DFT (PBEsol) gives the band of the O-H stretch of hydrogen-bonded OH bonded to Hf and Si (one mode per cell) at the reacting site after the step O-H* + HfCl4 → O-HfCl3* + HCl on α-quartz SiO2(0001) with 9.7 geminal silanols per nm² (1.4 nm² per periodic cell) (remark: the product may have lower forms) an average length of the stretching bonds of 1.011 Å.